We ran HSE06 ΔSCF on r2SCAN+rVV10 geometries on a Cl atom (bonded to In; accepting an H bond from O) of intact adsorbed InCl3 on a-SiO2 (4.1 OH/nm²) (coverage 0.69 per nm²) (remark: not checked against measurements; one small patch, and a learned potential made the glass; the surface is metastable, as it has a lower form) and found that its core-level Cl 2p3/2 binding-energy shift (relative to Cl bonded to In in gaseous InCl3) is -0.96 eV.
We ran RPBE//rev-vdW-DF2 on the cyclo[CH(SiI2)CHCHCHCH](a) → Cp(a) + SiI2(a) step on a NiSi(111) slab with mixed Ni–Si termination and found that its activation barrier from the adsorbed reactant is 0.54 eV.
We ran r2SCAN+rVV10 on the reaction N2H4 → NHNH2* + H* (dissociative adsorption) on O-precovered Mo(110) (0.5 ML, 3-fold hollows, 2×1 overlayer) (1.12 nm² cell) (remark: not checked against measurements) and found that its adsorption energy before reaction (negative if bound) is -1.72 eV, its reaction energy (from the separated reactants to the product) is -1.85 eV and its reaction energy (from the separated reactants to the product, at the best site found) is -2.62 eV.
We ran LDA on rutile TiO2 with 1 Al for Ti and 1 interstitial H in 8 formula units (lowest arrangement found, (001) film at +2% biaxial strain, space group P1, the ideal rutile cell's axes a ≤ b, single domain at 0 K and fixed strain) (remark: the same calculation in r2SCAN+rVV10 missed its lab check; undoped rutile TiO2 comes out much too soft) and found that its mean static permittivity is 108, its static permittivity normal to the film is 155, its static permittivity along a is 81.8, its static permittivity along b is 88.4 and its static permittivity along c is 155.
When the recoil ejection of As from the surface of bare GaAs(110) (kick 25° from the outward normal at a random open azimuth to the As atom, which has 3 As-Ga bonds to the surface and is outermost, 1.35 nm² cell at 0 K) is calculated with HSE06 on r2SCAN geometries (remark: not checked against measurements), the frozen-atom removal energy (to take neutral As far away with every atom frozen) is 5.70 eV.
We ran LAK on r2SCAN geometries on an O atom (bonded to 1 In and 3 Zn at 1.94 to 2.19 Å) in amorphous InZnO_x (In/Zn = 1/5) (defect-free, quenched sample 2) (remark: such values missed their lab check; a learned potential made the glass) and found that its quadrupole coupling C_Q of ¹⁷O is -3.05 MHz.
When a Mn-on-B substitution in hexagonal boron nitride is calculated with r2SCAN+rVV10 with HSE06 band edges (remark: a further charge may be stable; this method missed its lab check), the highest stable charge is 1 e.
We ran r2SCAN-D4//PBE0-D3(BJ) on the gas-phase reaction Mo(OiPr)4 → MoH(OiPr)3 + Me2CO (remark: not checked against measurements; the saddle lies below the separated products; a ground state's spin is unsure) and found that its activation enthalpy at 298 K (one step) is 104.3 kJ/mol.